Within rev-vdW-DF2, the Rh(CH3)(CO)2 adsorbate on Rh(100) is found to have a d_min(Rh_ads-Rh_surf) of 2.59 Å, a nearest-neighbour C_ads–Rh_surf distance of 1.98 Å, a longest Rh–C bond in the adsorbed species of 2.41 Å, a longest C–H bond in the adsorbed species of 1.15 Å, an adsorbate Rh–H bond length of 1.93 Å and an adsorbate C–O bond length of 1.18 Å.